DFT results

* A15 IrTi3, +3.6% biaxial strain in (001), no Poisson relaxation: PBEsol lowest zone-center optical phonon frequency (negative if imaginary) 67.44 cm-1
* AlNi2Si in Fm-3m: HSE06 lowest zone-center optical phonon frequency (negative if imaginary) 153.3 cm-1
* bromellite (beryllia), strained +3.6% in shear between [11-20] and [0001]: r²SCAN lowest zone-center optical phonon frequency (negative if imaginary) 337.2 cm-1, isotropic average of the lattice thermal conductivity tensor at 300 K 331.9 W m⁻¹ K⁻¹, phonon thermal conductivity perpendicular to the c-axis at 300 K 334.8 W m⁻¹ K⁻¹, κ_L along the c axis at 300 K 326.2 W m⁻¹ K⁻¹, mean phonon thermal conductivity κ_ph at 300 K, excluding phonon-isotope scattering 339.2 W m⁻¹ K⁻¹; vs experimental value: unstrained BeO (P63mc): thermal conductivity 240 W/(m K) (99.5% pure ceramic), thermal conductivity 270 W/(m K) (ceramic, 298 to 573 K); unstrained BeO (bromellite, P63mc): thermal conductivity 370 W/(m K) (in the basal plane)
* ordered TiS1.5Se0.5 in P-3m1: r²SCAN+D3(BJ) lowest zone-center optical phonon frequency (negative if imaginary) -56.33 cm-1
* CuGaHg2Te4 in I-42m: PBEsol lowest zone-center optical phonon frequency (negative if imaginary) 32.52 cm-1, isotropic average of the lattice thermal conductivity tensor at 300 K 2.176 W m⁻¹ K⁻¹, phonon thermal conductivity perpendicular to the c-axis at 300 K 2.435 W m⁻¹ K⁻¹, κ_L along the c axis at 300 K 1.659 W m⁻¹ K⁻¹, mean phonon thermal conductivity κ_ph at 300 K, excluding phonon-isotope scattering 2.189 W m⁻¹ K⁻¹
* CuScS2 in I-42d: PBEsol lowest zone-center optical phonon frequency (negative if imaginary) 57.04 cm-1
* AsB5N2P2 in I-4m2, at 5 gigapascals: GFN1-xTB (tight binding) lowest zone-center optical phonon frequency (negative if imaginary) 168.9 cm-1
* W2RuCu in Cmmm: PBEsol lowest zone-center optical phonon frequency (negative if imaginary) 49.91 cm-1, e-ph coupling constant 0.440, electron mean free path λ (300 K) 7.490 nm
* BrCaPS2 in C2/m: PET-MAD-S 1.6+D3(BJ) (machine-learned potential) lowest zone-center optical phonon frequency (negative if imaginary) -109.3 cm-1
* AgCu4La in F-43m: PET-OMat-S (machine-learned potential) lowest zone-center optical phonon frequency (negative if imaginary) 90.16 cm-1
* Cd3FI2P in Pm: r²SCAN lowest zone-center optical phonon frequency (negative if imaginary) 25.50 cm-1
* AlNi3Zn3 in R-3m: HISS lowest zone-center optical phonon frequency (negative if imaginary) 92.90 cm-1
* GeHgS in P3m1, +2.4% biaxial strain in (0001), no Poisson relaxation: LDA (remark: doubtful: it relaxed to a cell whose proportions differ from the given one's by over 8%) lowest zone-center optical phonon frequency (negative if imaginary) 29.40 cm-1
* CuAl2-type iron digermanide, +2.4% biaxial strain in (110), no Poisson relaxation: PBEsol lowest zone-center optical phonon frequency (negative if imaginary) 124.0 cm-1
* NbPt2Ag in P4/mmm: PET-OMat-S (machine-learned potential) lowest zone-center optical phonon frequency (negative if imaginary) 89.49 cm-1
* ordered Ga0.2Al0.8P in R3m: PET-OMAD-S+D3(BJ) (machine-learned potential) lowest zone-center optical phonon frequency (negative if imaginary) 59.99 cm-1, isotropic average of the lattice thermal conductivity tensor at 300 K 42.21 W m⁻¹ K⁻¹, phonon thermal conductivity perpendicular to the c-axis at 300 K 49.64 W m⁻¹ K⁻¹, κ_L along the c axis at 300 K 27.34 W m⁻¹ K⁻¹, mean phonon thermal conductivity κ_ph at 300 K, excluding phonon-isotope scattering 42.81 W m⁻¹ K⁻¹